{"compound": "AuAg5Zn6", "space_group": "Cmmm", "system": "(010) surface, 13.1 Å film", "method": "DFT-HSE06", "density of states within about 0.2 eV of the Fermi level [states/eV per atom]": 0.262}
{"compound": "TaW₂Mo₄(010) surface", "space_group": "Cm", "system": "4.7 Å film", "method": "DFT-r2SCAN", "density of states within about 0.2 eV of the Fermi level [states/eV per atom]": 1.042}
{"compound": "ordered Ba₀.₅Ca₀.₅Au", "space_group": "P4/mmm", "method": "OFR2", "density of states within about 0.2 eV of the Fermi level [states/eV per atom]": 0.693, "mean Fermi velocity [10⁵ m/s]": 5.067}
{"compound": "In8Sn3", "space_group": "C2/m", "system": "(100) surface, 15.3 Å film", "method": "DFT-HSE06", "remark": "doubtful: the cells may differ in a second way, such as a distortion that only some of them made, so their differences needn't come from the stated change", "density of states within about 0.2 eV of the Fermi level [states/eV per atom]": 0.341}
{"compound": "HfTa2NbN4", "space_group": "P3m1", "system": "(11-20) surface, 4.5 Å film", "method": "DFT-PBEsol", "density of states within about 0.2 eV of the Fermi level [states/eV per atom]": 0.672}
{"compound": "HfTe", "space_group": "P6̄m2", "method": "TM", "density of states within about 0.2 eV of the Fermi level [states/eV per atom]": 0.126}
{"compound": "TaMo(010) surface", "space_group": "C2/m", "system": "4.5 Å film", "method": "DFT-HSE06", "density of states within about 0.2 eV of the Fermi level [states/eV per atom]": 1.056}
{"compound": "IrO2", "space_group": "P42/mnm", "method": "EV93", "density of states within about 0.2 eV of the Fermi level [states/eV per atom]": 0.500}
{"compound": "ZrCoGe", "space_group": "P4/nmm", "system": "(001) surface, 6.4 Å film", "method": "DFT-r2SCAN", "density of states within about 0.2 eV of the Fermi level [states/eV per atom]": 0.262, "spin polarisation near the Fermi level [%]": 18.74, "largest spin moment on one atom [μB]": 1.058}
{"compound": "Cu3Au-type MnNi₃(311) surface", "system": "4.2 Å film", "method": "DFT-HSE06", "density of states within about 0.2 eV of the Fermi level [states/eV per atom]": 0.182, "spin polarisation near the Fermi level [%]": 5.59, "largest spin moment on one atom [μB]": 4.168}
{"compound": "Y₂Zn₂Al(100) surface", "space_group": "P4/mbm", "system": "13.8 Å film", "method": "DFT-PBEsol", "density of states within about 0.2 eV of the Fermi level [states/eV per atom]": 0.944}
{"compound": "TaNi₂P₂", "system": "(112̄0)-oriented film, about 15 Å thick (on the ordered crystal's own axes)", "method": "vdW-DF-C09", "density of states within about 0.2 eV of the Fermi level [states/eV per atom]": 0.566}